First-principles data

| formula | system | theory | remark | result |
|---|---|---|---|---|
| halfway point between AbBcBbA BcCaCcB and AbBcBbA CaAbAaC stacking in a parallel bilayer of MoSi2N4 | at -2% biaxial strain, sites lettered from the bottom, anions in capitals | r2SCAN+rVV10 | not checked against measurements | energy relative to AbBcBbA BcCaCcB stacking 10.73 meV per unit cell; interlayer spacing between the facing atomic planes 3.071 Å |
| bilayer of WSiGeN4 (N-Ge-N-W-N-Si-N from the bottom) on WSi2N4 midway between AbBcBbA BcCaCcB and AbBcBbA CaAbAaC stacking | sites lettered from the bottom, anions in capitals, strained to a common lattice | optB86b-vdW | not checked against measurements | energy relative to AbBcBbA BcCaCcB stacking 14.81 meV per unit cell; interlayer spacing between the facing atomic planes 3.022 Å; electrostatic potential step (vacuum above minus below) 547.4 mV |